DFT results

With N12, we obtain for V4Au2CN (P-3m1) a DOS within ~0.2 eV of EF of 0.624 states/eV per atom.
With r²SCAN, we obtain for HgF2 (Pnma) an a of 5.983 Å, a lattice parameter b of 3.656 Å, a unit-cell parameter c of 7.110 Å, a crystal density of 10.19 g/cm3, a ⟨dNN⟩ of 2.324 Å and a mean Hg–neighbor distance (7 nearest neighbors) of 2.385 Å.
Calculations on ordered Sn0.25Ge0.75O (P1) (+2.25% biaxial strain in the (001) plane) with LDA yield a calculated energy band gap of 1.6 eV.
Calculations on InGa2BAs4 (R3m) with HISS (remark: doubtful) yield a calculated Eg^dir of 0.398 eV.
With MS1, we obtain for RhCu2Al4 (I4/mmm) a mean atomic volume of 14 A^3/atom.
With LDA, we obtain for ordered Ge0.8Sn0.2 (C2/m) a formation energy of 0.0 eV per atom.
Calculations on YAg2Zn2 (I4/mmm) (-2.4% biaxial strain in the (110) plane) with PET-OMat-S (machine-learned potential) (remark: without LO-TO splitting) yield an ω_max(Γ) of 242 cm-1.
With LAK, we obtain for CdTl4Sb4Te (R3m) (remark: doubtful: it includes the strain energy of another functional's geometry) a formation energy of 0.0 eV per atom.
Calculations on BaCoSiO6 (P312) with LDA (remark: not the ground state) yield a highest spin magnetic moment among all atomic sites of 1.050 Bohr magnetons.
With PBEsol, we obtain for RuCu2Al4 (I4/mmm) (remark: without LO-TO splitting) an ω_max(Γ) of 378 cm-1.
Calculations on BePb2SSe2 (P-3m1) with PBEsol yield a lowest ω_opt(Γ) (< 0 if imaginary) of -88.21 cm-1.
With HSE06, we obtain for Sr2Li2HfSe5 (C2/m) (-1% biaxial strain in the (001) plane) a calculated energy band gap of 1.5 eV.